Calculated properties

- CrRuIrGa (#160), +1% uniaxial deformation along [1-100]: PBEsol energy relative to the unstrained cell 1.431 meV/atom, uniaxial stress, positive in tension 3.417 GPa
- Co3Pd (#44): WC net moment 1.4 μB/atom
- Zr3CuN (Cmcm): r2SCAN volume 17 Å³/atom
- GeSe2 (#122), +1.6% biaxial strain parallel to (001): HSE06 volume 29 Å³/atom